crystal; symmetry; theory; 400–700 nm absorption cross section per volume of a sphere in water in the small-particle limit [μm²/μm³]; 700–1350 nm absorption cross section per volume of a sphere in water in the small-particle limit [μm²/μm³]
Ca2Au3Bi; Pmm2; r²SCAN; 20; 7.8
LaPtTl; P-62m; r²SCAN; 17; 5.2
Mg5PtAu6; Immm; r²SCAN; 16; 2.5
Sc6As3PS2; C2/m; r²SCAN; 12; 13
YScAl2; P4/mmm; r²SCAN; 13; 2.9
Ca2PdAg; Fm-3m; r²SCAN; 41; 4.6
CaFe3Si2; P6/mmm; r²SCAN; 18; 5.1
TiP2; Pnma; r²SCAN; 7.1; 3.3
Nb3CuAl3Si2; P-62m; r²SCAN; 11; 3.4
SrRh4Sn6; I-42m; r²SCAN; 11; 4.0
La2MgPd4Zn3; P-4m2; r²SCAN; 25; 4.8
SrAgAu2In; I-4m2; r²SCAN; 33; 4.8